Computed values

Q: What does r2SCAN give for V3W2Mo3 [Immm]?
A: The DOS near E_F (about ±0.2 eV) is 0.527 states/eV per atom.

Task: estimate the PBEsol result for the PdCo₅ (110) surface [P4/mmm] (slab thickness = 3.6 Å).
Answer: DOS near E_F (about ±0.2 eV) 1.153 states/eV per atom and highest spin magnetic moment among all atomic sites 1.889 μB

Q: What does HSE06 give for the (11-20) surface of WC-type ZrSe [P-6m2] (5.3 Å film)?
A: The DOS near E_F (about ±0.2 eV) is 0.567 states/eV per atom.

Q: What does r²SCAN+SOC give for the In₄IrCa (001) surface [Pmma] (slab thickness = 22.3 Å)?
A: The DOS near E_F (about ±0.2 eV) is 0.377 states/eV per atom.

Task: estimate the LDA result for the (110) surface of TaMn [Pm-3m] (8.6 Å film).
Answer: DOS near E_F (about ±0.2 eV) 0.915 states/eV per atom, spin polarization near the Fermi level -16.61 % and highest spin magnetic moment among all atomic sites 1.139 μB

Task: estimate the LDA result for VPd [P4/nmm].
Answer: DOS near E_F (about ±0.2 eV) 1.035 states/eV per atom

Q: What does PBEsol+D3(BJ) give for InZn₂Mg₃ [P4/mmm]?
A: The DOS near E_F (about ±0.2 eV) is 0.339 states/eV per atom.

Q: What does r²SCAN+D3(BJ)-ATM give for the GaTi₄C₂Se (11-20) surface [P-6m2] (slab thickness = 6.3 Å)?
A: The DOS near E_F (about ±0.2 eV) is 0.526 states/eV per atom.

Q: What does r2SCAN give for Y3CuZn2 [P4/mmm]?
A: The DOS near E_F (about ±0.2 eV) is 0.758 states/eV per atom.

Q: What does SG4 give for the AlAgMg₆ (100) surface [I4/mmm] (slab thickness = 11.2 Å)?
A: The DOS near E_F (about ±0.2 eV) is 0.424 states/eV per atom.

Task: estimate the r²SCAN+SOC result for the Sn₄Ir₄Ca₃ (100) surface [I-43m] (slab thickness = 8.0 Å).
Answer: DOS near E_F (about ±0.2 eV) 0.674 states/eV per atom

Q: What does LDA give for the Cu₂Ti₃ (110) surface [I4/mmm] (slab thickness = 8.7 Å)?
A: The DOS near E_F (about ±0.2 eV) is 1.057 states/eV per atom.

Task: estimate the rev-vdW-DF2 result for a freestanding sheet of VS₂ (vanadium disulfide) [Cmce] (2 monolayers).
Answer: DOS near E_F (about ±0.2 eV) 0.514 states/eV per atom, spin polarization near the Fermi level -29.48 % and highest spin magnetic moment among all atomic sites 0.756 μB

Task: estimate the PBEsol result for a (100)-cut slab of SnCo₂Zr₂ (thickness t ≈ 11 Å (ordered-cell indices)).
Answer: DOS near E_F (about ±0.2 eV) 0.731 states/eV per atom

Task: estimate the LDA result for the (110) surface of Ag3Cu2 [I4/mmm] (5.9 Å film) (remark: doubtful).
Answer: DOS near E_F (about ±0.2 eV) 0.336 states/eV per atom

Task: estimate the LDA result for the (101) surface of Pd4AuCu [P4/mmm] (10.7 Å film).
Answer: DOS near E_F (about ±0.2 eV) 1.401 states/eV per atom

Task: estimate the rVV10 result for a sheet of LaGeI [P-3m1] (2 layers) (remark: doubtful).
Answer: DOS near E_F (about ±0.2 eV) 0.358 states/eV per atom

Task: estimate the PBEsol result for the (100) surface of ThCuAsO [P4/nmm] (5.9 Å film).
Answer: DOS near E_F (about ±0.2 eV) 0.352 states/eV per atom

Task: estimate the v2-sregTM result for Al₃Ir [Cmcm].
Answer: DOS near E_F (about ±0.2 eV) 0.219 states/eV per atom

Q: What does r2SCAN give for the Ni₃Co₄ (100) surface [Immm] (slab thickness = 6.1 Å)?
A: The DOS near E_F (about ±0.2 eV) is 0.731 states/eV per atom, the spin polarization near the Fermi level is -72.38 % and the highest spin magnetic moment among all atomic sites is 2.105 μB.

Q: What does r2SCAN give for a (110)-cut slab of W₅As₄ (ca. 14 Å thick)?
A: The DOS near E_F (about ±0.2 eV) is 0.513 states/eV per atom.

Task: estimate the r²SCAN+SOC result for the ZnCuLa₄ (110) surface [P4/mmm] (slab thickness = 10.5 Å).
Answer: DOS near E_F (about ±0.2 eV) 1.182 states/eV per atom

Q: What does PBEsol give for the PtV₃N (110) surface [C2/m] (slab thickness = 10.6 Å)?
A: The DOS near E_F (about ±0.2 eV) is 0.909 states/eV per atom.

Task: estimate the PBEsol result for FeCr₂S₄ (iron chromium sulfide) [C2/m].
Answer: DOS near E_F (about ±0.2 eV) 0.655 states/eV per atom